When a free-standing 0.61 nm thick (112) film of tetragonal Pt2Si (I4/mmm, no. 139) (3 atomic layers) is calculated with PBEsol on rescaled r2SCAN geometries (remark: this method missed its lab check on elements' work functions), the work function is 5.18 eV.

When the reaction SnCl2(g) → SnCl2* (addition to dangling bonds; the Sn atom bridges the two sites) at the two atoms of one dimer (bare Ge and bare Ge) on clean Ge(001)-2×1 (2.56 nm² cell) is calculated with RPBE//r2SCAN+rVV10 (remark: not checked against measurements), the reaction energy (from the separated reactants to the product) is -0.28 eV.

We ran HSE06 on r2SCAN geometries on an O atom (bonded to 2 In, 1 Ga and 1 Zn; 3.59 Å from the defect) at interstitial H (charge -1; as a hydroxyl; nearest metals Ga at 2.3 Å, Zn at 2.4 Å, In at 2.7 Å, Zn at 2.8 Å and In at 2.9 Å) in amorphous In-Ga-Zn oxide (In:Ga:Zn = 5:1:3) (remark: such values missed their lab check; a learned potential made the glass; it may ionize in a larger cell; metals trap two of the electrons, and in HSE06 such forms are almost never as stable as charge +1; includes a lasting rearrangement of the glass) and found that its quadrupole coupling C_Q of ¹⁷O is 2.52 MHz.

We ran transition-state theory on rev-vdW-DF2//r2SCAN+rVV10 on the reaction N-H* + HfCl4 → N-HfCl3* + HCl (first ligand exchange) on β-Si3N4(0001) with 6.0 NH2 and 6.0 NH per nm² (1.50 nm² cell) (remark: r2SCAN+rVV10 missed its lab check on barriers; a higher saddle may lie on the way; a lower path may exist; the products lie above the transition state) and found that its log10 of the rate constant of crossing the barrier in s⁻¹ (from the adsorbed state, 400 °C) is 6.9.

When CH2CNCCH2 adsorbed on Co/Si-terminated CoSi2(110) is calculated with rev-vdW-DF2 (remark: this method missed its lab check), the formation energy (against CH4(g), NH3(g) and H2(g)) is 4.47 eV.

We ran harmonic transition-state theory on r2SCAN+rVV10//rev-vdW-DF2 on the reaction Al(Me-amd)I2* → Al(Me-amd)I* + I* on Al/Cu-terminated θ-CuAl2(101) (Me-amd: N,N'-dimethylacetamidinate) (remark: the same calculation in rev-vdW-DF2 missed its lab check on barriers; the saddle has no imaginary mode on a rigid slab) and found that its log10 of the forward rate constant in s⁻¹ (200 °C) is 12.7, its log10 of the forward rate constant in s⁻¹ (300 °C) is 12.7, its log10 of the forward rate constant in s⁻¹ (400 °C) is 12.7, its log10 of the backward rate constant in s⁻¹ (300 °C, per site at unit coverages) is 9.4 and its log10 of the reaction probability per collision from the gas (300 °C) is 0.0.

We ran HSE06 on r2SCAN geometries on an O atom (bonded to 1 In, 1 Ga and 1 Zn; 3.87 Å from the defect) at interstitial H (charge -1; as a hydroxyl; nearest metals Zn at 2.4 Å, In at 2.7 Å, In at 3.1 Å, Ga at 3.1 Å and Ga at 3.2 Å) in amorphous In-Ga-Zn oxide (In:Ga:Zn = 4:1:1) (remark: such values missed their lab check; a learned potential made the glass; it may ionize in a larger cell; metals trap two of the electrons, and in HSE06 such forms are almost never as stable as charge +1; includes a lasting rearrangement of the glass) and found that its quadrupole coupling C_Q of ¹⁷O is 6.00 MHz.

We ran transition-state theory on rev-vdW-DF2//r2SCAN+rVV10 on the etch step *RuO2 + *F → RuO2F(g) (the Ru is an adatom, and takes F from the terrace) on Ru(10-10) with a terrace F coverage of 9.8 nm⁻² (0.92 nm² cell) (remark: not checked against measurements; its electronic state is in doubt; r2SCAN+rVV10's magnetism here may be an artefact; the products lie above the transition state) and found that its log10 of the rate constant of crossing the barrier in s⁻¹ (25 °C) is 11.6, its log10 of the rate constant of crossing the barrier in s⁻¹ (250 °C) is 12.1 and its log10 of the rate constant of crossing the barrier in s⁻¹ (600 °C) is 12.3.

We ran HSE06 on the Ga-Cl pair (Ga_Zr–Cl_O) in monoclinic ZrO2 (P21/c, no. 14) (charge -1, spin 1/2, on the O site with 3 Zr at a mean 2.09 Å, about C1 symmetry, nucleus: Zr with 7 O at 2.05 to 2.30 Å, 5.64 Å from the atom with the most spin) (remark: hardly checked against measurements for such a metal; this charge is never the stable one; much of the isotropic part may be the PAW potential's error; the isotropic part is numerically unsure by about 3 MHz; the orbital term is left out, and may be large; the isotropic part lacks core polarization) and found that its principal ⁹¹Zr hyperfine value (smallest in size) is -5.57 MHz, its principal ⁹¹Zr hyperfine value (middle in size) is -6.54 MHz and its principal ⁹¹Zr hyperfine value (largest in size) is -6.95 MHz.

When gaseous SiHI2NH2 is calculated with ωB97X-D3(BJ), the dipole moment is 2.13 D.

When substitutional Al on the Y site (Al_Y) in bixbyite Y2O3 (charge +1, spin 1/2, on the Y site with 6 O at a mean 2.28 Å, about C1 symmetry, nucleus: O with 1 Al at 1.88 Å and 3 Y at 2.40 to 2.54 Å, 2.96 Å from the atom with the most spin) is calculated with HSE06, the isotropic ¹⁷O hyperfine coupling a is -2.87 MHz, the axial ¹⁷O hyperfine coupling b (A∥ = a + 2b) is -5.74 MHz, the quadrupole coupling eQVzz/h of ¹⁷O is -2.56 MHz, the field-gradient asymmetry η is 0.75, the net spin on the atom (in its Voronoi cell) is 0.031 electrons and the net s spin on the atom (in its PAW sphere) is 0.001 electrons.

When the reaction AsH3(g) + Cl* → AsH2* + HCl(g) (exchange with a surface group; the molecule's H atom bonds to the surface group's Cl atom, and the rest of the molecule stays on the surface) at a surface In atom at the trench's edge on otherwise adsorbate-free β2(2×4) InAs(001) (a neighbouring As bears H, 2.96 nm² cell) is calculated with transition-state theory on rev-vdW-DF2//r2SCAN+rVV10 (remark: not checked against measurements; the barrier may be largely the molecule's release from another site), the log10 of the rate of crossing the barrier in s⁻¹ (from the gas at 1 Torr, per free site, 400 °C) is -3.1, the log10 of the rate of crossing the barrier in s⁻¹ (from the gas at 1 Torr, per free site, 550 °C) is -2.0, the log10 of the rate of crossing the barrier in s⁻¹ (from the gas at 1 Torr, per free site, 700 °C) is -1.2, the log10 of the rate constant of crossing the barrier in s⁻¹ (from the adsorbed state, 400 °C) is 3.6, the log10 of the rate constant of crossing the barrier in s⁻¹ (from the adsorbed state, 550 °C) is 5.2 and the log10 of the rate constant of crossing the barrier in s⁻¹ (from the adsorbed state, 700 °C) is 6.4.

We ran PBEsol ΔSCF on r2SCAN+rVV10 geometries on a C atom (in C8H21N2Sn; bonded to 3 H and C; one of 3 alike) of the adsorbed product of the step O-H* + Sn(tBu)(NMe2)3 → O-Sn(tBu)(NMe2)2* + HNMe2 on α-cristobalite SiO2(101) with 4.9 single silanols per nm² (coverage 0.61 per nm²) (remark: not checked against measurements; the product may have lower forms) and found that its core-level C 1s binding-energy shift (relative to C bonded to 3 H and C in gaseous Sn(tBu)(NMe2)3) is 0.19 eV.

We ran r2SCAN on Ti substituting for Al at the coincidence interface of Al3Sc(111) with Ru(0001) (one solute atom per 0.87 nm², matched at 3:13 surface cells, rotated by 16.1°, Ru strained by 2.7% and 2.7%) (remark: this method missed its lab check; an idealized interface, with no sites tried inside the Ru; the conductor would break within itself first) and found that its Rice-Wang change in the work of separation per solute atom (negative if embrittling) (solute on the Ru fracture surface) is 0.14 eV and its change in the work of separation per area (solute on the Ru fracture surface) is 0.03 J/m².

When an O atom (bonded to 3 In and 1 Zn; 3.64 Å from the defect) at interstitial H (charge -1; as H on metal; nearest metals In at 1.8 Å, In at 2.2 Å, In at 2.8 Å, Ga at 3.6 Å and In at 3.6 Å) in amorphous In-Ga-Zn-O (In:Ga:Zn = 3:1:1) is calculated with r2SCAN (remark: such values missed their lab check; a learned potential made the glass; the structure isn't a minimum in HSE06; usually not the lowest form at this charge; includes a lasting rearrangement of the glass), the quadrupole coupling C_Q of ¹⁷O is 3.81 MHz and the field-gradient asymmetry η is 0.40.

When a C atom (bonded to 3 H and Si) of intact adsorbed SiMeCl3 on (2×2)-O_fcc/Ir(111) at θ_O = 0.25 (coverage 0.98 per nm²) is calculated with r2SCAN ΔSCF on r2SCAN+rVV10 geometries (remark: not checked against measurements; at best metastable, as a reacted form is lower), the core-level C 1s binding-energy shift (relative to C bonded to 3 H and Si in gaseous SiMeCl3, after adding the adsorbate-free surface's work function) is -0.84 eV, the initial-state part of the C 1s shift (relative to C bonded to 3 H and Si in gaseous SiMeCl3, after adding the adsorbate-free surface's work function) is 0.64 eV and the final-state (screening) part of the C 1s shift (relative to C bonded to 3 H and Si in gaseous SiMeCl3, after adding the adsorbate-free surface's work function) is -1.48 eV.

We ran HSE06-D3(BJ)//r2SCAN+rVV10 on the reaction Co* + 2 Cl* + HI(g) → CoClI(g) + HCl(g) at the added Co atom (originally bonded to 4 Cl) on CoCl2(10-14) with one added CoCl2 unit (1.49 nm² cell) (remark: r2SCAN+rVV10 missed its lab check on which materials etch) and found that its overall reaction energy per atom removed is 1.23 eV.

We ran ωB97M-V//ωB97X-D3(BJ) on the gas-phase oxidative addition of H2S to RhCl(PF3) to form RhH(SH)Cl(PF3) (remark: this method missed its lab check on activation energies) and found that its activation enthalpy at 298 K (from separated reactants, triplet path) is 20.3 kJ/mol.

We ran harmonic transition-state theory on r2SCAN+rVV10//rev-vdW-DF2 on the reaction SiH3N(CH3)2* → SiH2N(CH3)2* + H* on Si-terminated C54-TiSi2(111) precovered with 8.8 CH3 per nm² (1.36 nm² cell) (remark: the same calculation in rev-vdW-DF2 missed its lab check on clean surfaces' barriers; the barrier may be far too high, as the path may not begin at the reactant's lowest pose; the surface itself rearranges; the layer rearranges into a higher form than its reference, and a lower one may exist; may include a further rebuilding of the surface; may be too fast, as any rise to the separated fragments isn't counted) and found that its log10 of the reaction probability per collision from the gas (300 °C, if the layer doesn't block it) is -11.1.

We ran PBEsol on the band of the C-C stretch of CH bonded to two C and Ru (mixed with the bend of CH bonded to two C and Ru; the higher in wavenumber of 2 such; 2 modes per cell) at the reacting site after the step Si-H* + RuCp2 → Si-Ru(C5H5)* + CpH on Si(100)-(2×1):H with one H bonded to each Si of every dimer (1.2 nm² cell) (remark: not checked against measurements; the product may have lower forms) and found that its infrared intensity (per cell, field normal to the surface) is 0.9 km/mol.

When substitutional Ir on the Ga site (Ir_Ga) in GaAs (net spin 2 μB at charge 0 and 3 μB at charge -1) is calculated with DD-r2SCAN (remark: the spin is unsure; the carrier changes its orbital on the way; such barriers missed their lab check, and real ones can be far lower), the classical capture barrier from the configuration-coordinate curves (electron capture at charge 0) is 0.25 eV, the Marcus capture barrier (electron capture at charge 0) is 0.26 eV and the Marcus capture barrier (hole capture at charge -1) is 0.95 eV.

When the dissociation of aqueous [Sc(C2H5NO2)(OH)(H2O)4]²⁺ into [Sc(C2H4NO2)(OH)(H2O)4]⁺ and H⁺ (ligand, in any protonation state: glycinate) is calculated with DLPNO-CCSD(T)/CBS//B3LYP-D4 plus ωB97M-V/SMD solvation with no outer waters and a literature proton hydration energy (remark: the same calculation in ωB97M-V/SMD missed its lab check; the method's mean absolute error on like measurements is 4.4 log units), the pKa at 25 °C is 4.3.

We ran optB88-vdW//rev-vdW-DF2 on the reaction SiH2F2* → SiHF2* + H* on Si-terminated Mo5Si3(110) (remark: not checked against measurements) and found that its reaction energy (each species adsorbed separately) is -0.72 eV.

When Cd-doped wurtzite ZnS with Cd on 8.33% of cation sites (stress-free, one quasi-random Zn44Cd4S48 cell, uniform polarization reversal through the layered hexagonal structure) is calculated with LDA (remark: not checked against measurements), the switching barrier is 346.6 meV per formula unit, the energy of the reversed state relative to the start, with the dopants left in place is 0.0 meV per formula unit and the spontaneous polarization (half the charge switched along c) is 65.0 μC/cm².

When substitutional Nb on the Hf site (Nb_Hf) in monoclinic HfO2 (charge 0, spin 1/2, about C1 symmetry) is calculated with DD-PBE0 on HSE06 geometries, the net spin on all the Hf atoms is 0.04 electrons, the net spin on all the Nb atoms is 0.77 electrons and the net spin on all the O atoms is 0.19 electrons.

We ran RPBE + dilute-defect thermodynamics on Ta on Al's site paired with interstitial Al in tetragonal Al3Ta (I4/mmm, no. 139) (lowest such form found, D022 structure) (remark: not checked against measurements) and found that its effective (Arrhenius) formation energy at 300 °C (stoichiometric crystal) is 4.98 eV and its effective (Arrhenius) formation energy at 300 °C (0.2 at.% excess Ta) is 4.11 eV.

We ran LDA on r2SCAN+rVV10 geometries on a ferroelectric Pca2_1 Hf0.5Zr0.5O2(001) film sandwiched between Ti-terminated TiN(111) electrodes under short-circuit conditions (8 cation planes thick, ordered alloy, rock-salt TiN strained to fit the film, single domain, polarization counted from cubic fluorite, with Ga in place of all the outermost cations and 1/2 O removed for each outermost cation at its top interface, polarized toward the top interface) (remark: not checked against measurements; an interface reacted) and found that its out-of-plane electric field in the film (negative if it opposes the polarization) is 3.3 MV/cm.

When the ionization equilibrium [Ta(C2O4)(OH)4]⁻ ⇌ H⁺ + [TaO(C2O4)(OH)3]²⁻ in water (ligand, in any protonation state: oxalate) is calculated with PBE0-D3(BJ)/SMD//B3LYP-D4 with 12 explicit outer waters (remark: the same calculation in ωB97M-V/SMD missed its lab check; the method's mean absolute error on like measurements is 2.2 log units), the pKa at 25 °C is 7.3.

When a Cl atom (in Cl3MoO; bonded to Mo) of the adsorbed product of the step MoOCl4 → MoOCl3* + Cl* on pristine platinum (111) substrate (coverage 0.94 per nm²) is calculated with r2SCAN on r2SCAN+rVV10 geometries (remark: the program warned about the relaxation's electronic state; the product may have lower forms), the Bader charge of Cl (ground state) is -0.50 e.

When outward H diffusion at Mo(111) (1.9 H atoms/nm², from its most stable site 2.15 to 4.3 Å deep to that up to 2.15 Å deep, no tunneling) is calculated with r2SCAN+rVV10 + harmonic transition-state theory on rescaled rev-vdW-DF2 geometries and vibrations (remark: the same calculation in rev-vdW-DF2 missed its lab check), the log10 of the rate constant in s⁻¹ (200 °C) is 10.5, the log10 of the rate constant in s⁻¹ (300 °C) is 11.0 and the log10 of the rate constant in s⁻¹ (400 °C) is 11.4.

We ran RPBE ΔSCF on r2SCAN+rVV10 geometries on a Si atom (in C5H13O2Si; bonded to 2 O and C, and to W of the surface) of reacted Si(nPr)(OMe)3 (split into C5H13O2Si (on W) and CH3O (on W)) on bare W(110) (coverage 0.67 per nm²) (remark: not checked against measurements; other products may be lower) and found that its core-level Si 2p3/2 binding-energy shift (relative to Si bonded to 3 O and C in gaseous Si(nPr)(OMe)3, after adding the adsorbate-free surface's work function) is -1.47 eV.

When substitutional N on the O site (N_O) in zircon-type ZrSiO4 (net spin 0 μB at charge +5 and 1 μB at charge +4, in a metastable form at charge +4) is calculated with DD-r2SCAN (remark: it has rearranged away from the named sites; the same atoms are lower as another defect; a lower electronic state was found; an unsure charge correction; one vibration describes it poorly; such values missed their lab check), the Huang Rhys factor (charge +5, from the geometry of charge +4) is 53, the effective phonon energy (charge +5, along the +5/+4 configuration coordinate) is 69 meV, the Huang Rhys factor (charge +4, from the geometry of charge +5) is 6.9, the effective phonon energy (charge +4, along the +5/+4 configuration coordinate) is 63 meV and the emission width at 0 K (electron capture at charge +5) is 0.41 eV.